Calculated properties

## BeZn3TeS3 [Cm]
MN15 results
remark: doubtful: it includes the strain energy of another functional's geometry
mixing enthalpy with respect to I-42m BeZn3Te4 and I-42m BeZn3S4: 42.49 meV per atom